Calculations on the reaction Si-O + NH3 → Si-NH2 + H-O of one molecule with one Si-O bond in Si2N2O glass (one site picked for a low-lying TS, d(Si–O) = 1.63 Å, ∠Si–O–Si = 122°, attacked Si bound to 3 O + 1 N, leaving O to 2 Si) with PBE0-D3(BJ) on r2SCAN+rVV10 geometries (remark: a learned potential made the glass) yield a calculated zone-center band gap of the bare supercell before adding the molecule of 5.91 eV and a calculated Γ-point band gap of the supercell in the pre-reaction complex of 5.98 eV.
Calculations on the reaction Ru(PhEt)(Et-chd) → Ru(PhEt)* + Et-chd (Ru(PhEt)(Et-chd) = (1-ethyl-1,4-cyclohexadiene)(ethylbenzene)ruthenium) at a full inhibitor layer of butylphosphonic acid (bound by BuPO3H2 + OH* → PC4H10O3* + H2O; 3.4 per nm²) on amorphous SiO2 with 4.1 OH per 100 Å² of surface (surface cell area 1.45 nm²) with optB88-vdW//r2SCAN+rVV10 (remark: not checked against measurements; from a constrained structure, not a true saddle; one patch of a glass that a learned potential made; the constraint may raise the top; the slab has a lower form; the true top may be higher) yield a saddle-point energy relative to the isolated reactants of 3.08 eV, an activation barrier from the adsorbed state of 4.31 eV and a transition-state energy difference between the inhibited and uninhibited surfaces (inhibited − uninhibited, each at its best site) of 3.10 eV.
Calculations on C substituting for Si at the coincidence interface of B20 CoSi(001) with Ti-terminated TiN(111) (on the most open Si position, 1 solute per 1.15 nm², 6:15 surface-cell ratio, 0° in-plane rotation, TiN under 1.5% and -2.4% strain) with DFT-r2SCAN (remark: not checked against measurements; an idealized interface, with no sites tried inside the TiN; may not be fully relaxed; the host has moments that may be an artifact; the interface was relaxed in a higher electronic state; the solute relaxes over 1 Å off that site) yield a segregation energy from substitutional solution in the CoSi bulk (negative when the solute is bound) of -1.62 eV.
Calculations on La on Hf's site in a stack of monoclinic HfO2(001) between TiN(111) electrodes (2.7 Å from the electrode's outer plane at interface 1, at a site bonded to 6 O, 6.3×10¹³ per cm²) with DFT-r2SCAN (remark: one site in one model; not checked against measurements) yield a formation energy at the electrode Fermi level, referenced to dhcp La and hcp Hf of -0.10 eV.